1. C₁₃H₁₅ClN₂O₆ [P2₁, no. 4]: HSE06 computed bandgap energy 2.97 eV